Calculated properties

Formula	Space group	Case	Theory	Result
AuCo2LiO4	P-3m1	temperature: 300	Boltzmann equation in r2SCAN+U	κl,avg (300 K, phonon BTE, r2SCAN+U) 30.24 W/mK
YbSi2	P6/mmm	-	r2SCAN	magnetic moment per atom 0.00 Bohr magnetons per atom
zirconium dodecaboride	Fm-3m	-	r2SCAN	formation energy from the elements -0.23 eV/atom
CuSrTlI4	Pnma	-	r2SCAN+rVV10	ρ_calc 5.52 g/cc; cohesive energy (E_coh) 3.04 eV/atom
Hg4B4O8·H2O	C2	-	r2SCAN	average volume per atom 14.3 Å³/atom
NO2PF6	R-3	-	optB86b-vdW	magnetic moment per atom 0.00 Bohr magnetons per atom
thallium molybdate	Fd-3m	-	a learned potential, harmonic, on a structure that the potential relaxed and DFT didn't	lowest Γ-point optical phonon frequency from a machine-learned potential (negative if imaginary) -5 cm⁻¹; ω_max(Γ) (MLIP, no LO-TO splitting) 885 cm⁻¹; lowest cell-doubling zone-boundary phonon frequency (MLIP, imaginary modes shown as negative) -9 cm⁻¹; most negative phonon frequency (MLIP, 0 if no imaginary modes) -14 cm⁻¹; phonon ω_max (MLIP) 886 cm⁻¹
Li2IrAs	F-43m	-	PBE	ρ_calc 8.78 g/cc; ΔE vs. competing phases 136 meV atom⁻¹; cohesive energy (E_coh) 3.79 eV/atom; total DOS at the Fermi energy 0.53 per eV per atom